Calculated properties

BaCuPS4 in I-4
functional: HSE06 hybrid DFT
atomic volume: 26.7 Å³ per atom

Au3Pd in I4/mmm
functional: HSE06 hybrid DFT
atomic volume: 16.9 Å³ per atom

CrHgO2 in R-3m, parallel spin alignment
functional: DFT-LDA
atomic volume: 12.8 Å³ per atom

RbAg3F6 in Cmmm
functional: DFT (PBEsol)
atomic volume: 16.8 Å³ per atom

Cd2Zn4S3Se3 in P3m1
functional: DFT (PBEsol)
atomic volume: 22.5 Å³ per atom

B6As5Sb in Cm
functional: HSE06 hybrid DFT
atomic volume: 14.3 Å³ per atom

Sc3Tl in Pm-3m
functional: optPBE-vdW
atomic volume: 23.2 Å³ per atom

Ta3Co5 in Cmmm, -1.2% uniaxial deformation along [010]
functional: PET-OMat-S (machine-learned potential)
atomic volume: 13.2 Å³ per atom